Computed values

Formula & Symmetry & Functional & Mean atomic volume [A^3/atom] \\
\hline
Hf1 O5 Ti2 & Cmcm & HSE06 & 12.7 \\
Ag1 O5 Ru1 Ta1 & Pbam & r²SCAN & 13.0 \\
Ba1 Hf1 Sn1 Te5 & P-1 & r²SCAN & 36.8 \\
Gd2 O5 Zn2 & C2/m & r²SCAN & 13.0 \\